Computed values

LDA predicts that C substituting for N in wurtzite InN [P63mc] (12.5% C) has a computed gap between filled and empty levels of 0.000 eV.

SevenNet-l3i5 (machine-learned potential) predicts that the (010) surface of monoclinic WMoSi4 [P21/m, #11] (4.5 Å thick film) has a surface energy of 1.37 J/m2.

r²SCAN gives the (001) surface of tetragonal caesium superoxide (14.3 Å thick film) a density of states within about 0.2 eV of the Fermi level of 2.205 states/eV per atom.

r²SCAN+rVV10 gives hexagonal Al5BN6 [P-62m, #189] a bulk modulus of 108 GPa.

PBE predicts that the (110) surface of cubic VMn [Pm-3m, #221] (4.1 Å thick film) (remark: doubtful) has a density of states within about 0.2 eV of the Fermi level of 1.387 states/eV per atom.

optB88-vdW gives ZrNbSn4S6Se6 [P3m1] (remark: doubtful: it includes the strain energy of another functional's geometry) an energy of mixing from NbSn2S3Se3 and ZrSn2S3Se3 in the P3m1 structure of 3.107 meV/atom.

PBEsol predicts that the (001) surface of tetragonal dibarium stannate [I4/mmm, #139] (20.2 Å thick film) has an ionization energy of 3.76 eV.

PBEsol predicts that a neutral Si vacancy in SnSi3Ge4 [P-43m] (32-atom cell, from the pure elements) (remark: doubtful: it includes the strain energy of another functional's geometry) has a defect formation energy of 1.59 eV.